Simulation summary

| Compound | Symmetry | Case | Method | Remark | Result |
|---|---|---|---|---|---|
| bare Ru(0001) | - | reaction Hf(NEtMe)4 → C12H31HfN4* + H* (by C-H scission; Hf(NEtMe)4 = tetrakis(ethylmethylamido)hafnium) at a full inhibitor layer of ethanol (bound by EtOH → C2H5O* + ½ H2; 5.7 per nm²), less one molecule per cell,, 1.57 nm² cell, gas at 10 Pa | transition-state theory on r2SCAN+rVV10 | not checked against measurements; assumes that the H is carried off; with estimated vibrations | base-10 logarithm of the per-site net rate in s⁻¹ at 150 °C, assuming no competing reactions -7.1; base-10 logarithm of the per-site net rate in s⁻¹ at 250 °C, assuming no competing reactions -7.1; base-10 logarithm of the per-site net rate in s⁻¹ at 350 °C, assuming no competing reactions -7.0 |
| silicon dangling bond with two N neighbors and one O neighbor, near the interface between Si(001) and Si2N2O | - | 3.5 Å into the amorphous Si2N2O from interface 1, total charge 0, reaction: Si• + HF → Si-F + H | HISS + transition-state theory with a kT/h prefactor | one path at one site in one model; the released atom ends up bonded, not free; an end point may not be fully relaxed; not checked against measurements | log10 kf (kf in s⁻¹, ZPE-corrected) at 125 °C 1.5; log10 kf (kf in s⁻¹, ZPE-corrected) at 400 °C 6.4; log10(k_rev/s⁻¹) with zero-point energy correction at 125 °C -6.7; log10(k_rev/s⁻¹) with zero-point energy correction at 400 °C 1.5 |
| YNi4P2 (yttrium nickel phosphide) | P4_2/mnm, #136 | r²SCAN geometry | r2SCAN | - | specific Sharvin conductance, (001) plane 0.530 ×10¹⁵ S/m²; specific Sharvin conductance, (100) plane 0.409 ×10¹⁵ S/m²; specific Sharvin conductance, (110) plane 0.424 ×10¹⁵ S/m²; specific Sharvin conductance, (101) plane 0.511 ×10¹⁵ S/m²; specific Sharvin conductance, (111) plane 0.496 ×10¹⁵ S/m² |
| aqueous species Fe(C3H7NO2)(OH)(H2O)4²⁺ | - | octahedral, sextet, ligand bound by 1 carboxyl O, protonated at amine N; ligand, in any protonation state: β-alaninate | ωB97M-V/SMD//B3LYP-D4 with 12 explicit outer waters | - | combined IAO charge of all outer-sphere H2O molecules 0.54 e |
| Si(111):H | - | reaction Ge2H6(g) + H* → GeH3* + GeH4(g) (exchange with a surface group; the molecule's Ge atom gives one of its own H atoms to the leaving group, and takes the surface's) at a surface Si atom, 1.15 nm² slab cell | rev-vdW-DF2//r2SCAN+rVV10 | not checked against measurements; the saddle covers only part of the step | ΔE‡ (from the adsorbed state) 1.36 eV; transition state energy with respect to the isolated reactants 1.13 eV; reverse activation barrier measured from the adsorbed final state 1.47 eV; overall energy barrier including desorption (largest rise from any state to a later one) 1.36 eV |
| C-type Y2O3 | - | nickel on the yttrium site, lowest-energy structure taken separately for each charge | r2SCAN | the supercell may bias an open shell's anisotropy; not checked against measurements | lowest of the three principal elastic dipole components, charge -1, Fermi level pinned to the VBM (positive = lattice dilation) -8.3 eV; intermediate principal value of the elastic dipole tensor (positive = expansive) for charge state -1, Fermi level at the VBM -8.3 eV; maximum eigenvalue of the elastic dipole tensor Pij for q = -1 and EF = E_VBM (positive = expansive) -4.1 eV |
| gas-phase dissociation EtCOMe → CH3CO + C2H5 | - | parent molecule: 2-butanone | B2GP-PLYP-D3(BJ)//ωB97X-D3(BJ) | not checked against measurements | ΔE_diss(0 K) 3.41 eV |
| adsorbate-free Mo(110) surface | - | ordered monolayer of the sulfonic acid C12H26O3S (R-SO3H → RSO3* + ½ H2, R = dodecyl), packing density 3.58 molecules/nm², 1 per supercell | rev-vdW-DF2 | this kind of calculation missed its lab check; such tilts were far too large | tail tilt angle θ from the surface normal 52 ° |
| the reaction Ti(CH3NCH2)(N(CH3)2)* → Ti(N(CH3)2)* + CH3NCH2* on N/Ti-terminated TiN(100) | - | - | harmonic transition-state theory on rev-vdW-DF2 | this method missed its lab check on barriers | log10 k_fwd (s⁻¹) at 200 °C -8.5; log10 k_fwd (s⁻¹) at 300 °C -4.6; log10 k_fwd (s⁻¹) at 400 °C -1.9; log10 of the reverse rate constant in s⁻¹ at 300 °C, per site at unit coverages 12.8 |
| alpha-quartz SiO2 | P3221 | Ge on Si's site next to interstitial O, charge -1, C1 symmetry, atom: the defect's O, with 1 Si, 1 Ge and 1 O as neighbours | PBEsol at r2SCAN's lattice | - | highest single-atom vibrational wavenumber with all other atoms frozen 575 cm⁻¹ |
| gas-phase electron-impact dissociative ionization e + SiH2(CF3) → SiH(CF3)⁺ + H + 2e | - | - | B2GP-PLYP-D3(BJ)//ωB97X-D3(BJ) | not checked against measurements | thermochemical reaction threshold ΔE(0 K) 12.29 eV |
| a free-standing (110) film of 7 cation layers cut from monoclinic (P21/c) ZrO2 | - | bare | r2SCAN+rVV10 | not checked against measurements; the k-mesh can miss a band edge | IP (surface with the higher vacuum level) 5.71 eV; IP (surface with the lower vacuum level) 5.65 eV; EEA on the high-vacuum-level side of the film 1.90 eV; electron affinity Eea of the termination with the lower vacuum energy 1.84 eV; calculated band gap (counting any surface states) 3.8 eV |
| Co(0001) (clean surface) | - | reaction Mo(NMe2)4 → Mo(NMe2)3* + NMe2* (Mo(NMe2)4 = tetrakis(dimethylamido)molybdenum), at a gas pressure of 10 Pa, in a 0.84 nm² simulation cell | transition-state theory on rev-vdW-DF2//r2SCAN+rVV10 | this method missed its lab check on sticking probabilities; crowded by its periodic images; the product can fall back, so it assumes a further step that takes 1 s | base-10 logarithm of the per-site net rate in s⁻¹ at 150 °C, assuming no competing reactions 1.7; base-10 logarithm of the per-site net rate in s⁻¹ at 250 °C, assuming no competing reactions 1.6; base-10 logarithm of the per-site net rate in s⁻¹ at 350 °C, assuming no competing reactions 1.5; base-10 logarithm of the per-site net rate in s⁻¹ at 450 °C, assuming no competing reactions 0.0 |
| gaseous BiH2 | - | name: bismuth dihydride | binary-encounter-Bethe (BEB) theory on Hartree-Fock orbitals with an ωB97M-V threshold | not checked against measurements | maximum total ionisation cross section by electron impact 6.25 Å²; E(σ_max) for electron-impact ionization 48 eV |
| InGaZnO4 (indium gallium zinc oxide) | P2/m, #10 | lithium-hydrogen pair (Li_Zn–H_i), Ga and Zn ordered in rows, charge 0, C1 symmetry, local vibrational mode: the highest of 3, mainly a stretch of O-H | HSE06 at r2SCAN's lattice | rough, as the stretch pulls hard on its neighbours | ω_harm 3149 cm⁻¹ |
| amorphous HfO2 with 6.7 OH per 100 Å² of surface | - | reaction [C2H5O]* + HfCl4 → Cl* + [C2H5O]HfCl3 at a full inhibitor layer of ethanol (bound by EtOH + OH* → C2H5O* + H2O; 5.9 per nm²), less one molecule per cell,, at a gas pressure of 10 Pa, in a 1.19 nm² simulation cell | transition-state theory on ωB97M-V//r2SCAN+rVV10 | not checked against measurements; in the adsorbed product the ligand only bridges to the surface; one patch of a glass that a learned potential made; the separated products may be too high; with estimated vibrations | activation energy from the local Arrhenius slope for gaseous product desorption at 250 °C 1.50 eV; log10 k in s⁻¹ for the product desorption step at 250 °C 5.5 |
| Al-Ta compound Al3Ta | I4/mmm, #139 | vacancy-mediated Al self-diffusion jump, Al(2b) → Al(4d) jump, d = 2.86 Å, fractional displacement (0, -0.5, 0.25), D0_22 structure | r2SCAN + a wind-force scattering model | this method missed its lab check; may be far off, as the crystal has few carriers; the calculated sign isn't robust; its sign is often wrong in transition metals | electromigration wind-force coefficient K, Z*_wind × ρ, with j parallel to the jump vector (negative = force in the direction of electron flow) -24 μΩ·cm; product of resistivity and wind effective charge number, K, current along the c axis (negative if the atom is pushed with the electrons) -7 μΩ·cm; electron wind force coefficient K, ρZ*_wind, for I ⊥ c axis (negative if the atom is driven along the electron flow) -44 μΩ·cm |
| α-Al2O3 | R-3c, #167 | rhodium on the aluminum site, lowest-energy structure taken separately for each charge | r2SCAN | not checked against measurements | lowest principal value of the force dipole tensor at defect charge q = 0 (positive when it dilates the crystal) 8.6 eV; second-largest principal component of the elastic dipole tensor for charge state 0 (positive if the defect expands the lattice) 9.4 eV; largest principal value of the elastic dipole tensor in charge state 0 (positive for lattice expansion) 9.4 eV |
| wurtzite-phase Al0.67Sc0.33N (0001) layer between two grounded N-terminated HfN (111) contacts | - | 8 cation layers, cation-ordered alloy with the minority species in zigzag chains, rocksalt-structured HfN strained into lattice match with the film, sharp-interface monodomain model, layers indexed from the interface at the tail of P | r2SCAN+rVV10 | not checked against measurements; an electrode reconstructed | layer-projected DOS at the Fermi energy, cation layer 7 0.00019 per eV per cation; layer-projected DOS at the Fermi energy, cation layer 8 0.00085 per eV per cation |
| the second intermediate in the aqueous cleavage of the Si-H bond of Si(SiH3)(OH)2-H (a cluster model of silicon) by F⁻ | - | 3 further explicit waters, etchant at 1 mol/L, associative path; at this point: with the bond broken and a new group on the center | B3LYP-D4/C-PCM | - | distance between the central Si and the leaving H 3.775 Å; Si-F bond length (entering group) 1.626 Å; angle between the newly formed bond and the leaving-group bond 175 ° |
| α-Si3N4 | - | yttrium on the silicon site, Wyckoff 6c, CN = 4 (N), d_avg = 1.74 Å | r2SCAN with HSE06 band edges | less sure for a partly filled d or f shell; the host's gap may be too narrow; this method missed its lab check | (0/−1) CTL above the VBM 1.78 eV; (0/−1) CTL below the CBM 4.35 eV |
| hydroxylated rutile SnO2(110), with 4.7 terminal OH and 4.7 bridging OH per nm², after replacing 9.3 OH per nm² by F | - | 1.29 nm² cell | HSE06//r2SCAN+rVV10 | sensitive to the slab's thickness | valence band maximum of the slab's upper half relative to vacuum -10.95 eV; lowest unoccupied state in the upper half of the slab, referenced to the vacuum level -7.63 eV |
| amorphous WO3 with an OH density of 4.1 nm⁻², as a model of native W oxide | - | reaction O-H* + HfCl4 → O-HfCl3* + HCl at a full inhibitor layer of (dimethylamino)trimethylsilane (bound by SiMe3(NMe2) + H* → SiC3H9* + C2H7N; 2.7 per nm²), less one molecule per cell,, lateral cell area: 1.46 nm² | ωB97M-V//r2SCAN+rVV10 | not checked against measurements; from a constrained structure, not a true saddle; one patch of a glass that a learned potential made | TS energy relative to separated reactants 0.68 eV; barrier height measured from the adsorbed state 1.95 eV; shift of the transition-state energy by the inhibitor, inhibited less uninhibited surface, each at its best site 1.39 eV |
| amorphous indium gallium zinc oxide with an atomic ratio of In:Ga:Zn = 1:1:4 | - | Zn atom (bonded to 5 O; 2.42 Å from the defect) at interstitial H (charge -1; as a hydroxyl; nearest metals Zn at 2.2 Å, Zn at 2.4 Å, Zn at 2.4 Å, Ga at 2.6 Å and In at 2.9 Å) | HSE06 on r2SCAN geometries | such values missed their lab check; a learned potential made the glass; it may ionize in a larger cell; metals trap two of the electrons, and in HSE06 such forms are almost never as stable as charge +1; the sign means little, as η is near 1 | ⁶⁷Zn quadrupole coupling C_Q (eQV_zz/h) 15.2 MHz |